Crystal; Case; Theory; Remark; Result
the gas-phase reaction TaCl4(O2CH) → TaHCl4 + CO2; -; ωB97M(2)//PBE0-D3(BJ); not checked against measurements; reaction enthalpy ΔH_r at T = 298 K 121.5 kJ mol⁻¹
amorphous multicomponent oxide with In, Ga and Zn cations in a mole ratio of 2:2:1; "O atom (bonded to 2 In and 1 Ga; 3.88 Å from the defect) at interstitial H (charge -1; as a hydroxyl; nearest metals Zn at 2.4 Å, Ga at 2.5 Å, In at 2.5 Å, In at 3.0 Å and Ga at 3.2 Å)"; HSE06 on r2SCAN geometries; "such values missed their lab check; a learned potential made the glass; it may ionize in a larger cell; metals trap two of the electrons, and in HSE06 such forms are almost never as stable as charge +1"; C_Q (e²qQ/h) of ¹⁷O 5.03 MHz
a-In-Ga-O (cation ratio In:Ga = 2:1); "H atom (neighbours In at 2.12 Å (which has 6 O); nearest O at 1.87 and 2.76 Å) with the most spin in its sphere at interstitial H (charge 0; as H on metal; nearest metals In at 2.1 Å, Ga at 2.7 Å, In at 2.8 Å, In at 3.2 Å and Ga at 3.2 Å)"; LAK on r2SCAN geometries; "a learned potential made the glass; the structure isn't a minimum in HSE06; this form is never the stable one in HSE06"; "A_iso(¹H) 994 MHz; ¹H hyperfine coupling tensor principal component (smallest in magnitude) 988 MHz; principal value of A(¹H) with the second-largest magnitude 993 MHz; principal ¹H hyperfine coupling constant of greatest magnitude 999 MHz"
cubic In2O3; oxygen–oxygen complex (O_i–O_i), minimum-energy configuration at every charge state; HSE06; not checked against measurements; "ε(0/-2) − E_VBM at ΔV/V = -1.5% (hydrostatic) 2.425 eV; ε(0/-2) − E_VBM at ΔV/V = +1.5% (hydrostatic) 2.395 eV; charge transition level ε(0/-2) relative to the VBM at -2% biaxial strain in the (001) plane, most favorable defect orientation 2.410 eV; charge transition level ε(0/-2) relative to the VBM at +2% biaxial strain in the (001) plane, most favorable defect orientation 2.375 eV; defect level E(0/-2) − E_v in the most stable orientation, uniaxially stressed along [110] to -1% strain 2.415 eV; defect level E(0/-2) − E_v in the most stable orientation, uniaxially stressed along [110] to +1% strain 2.422 eV"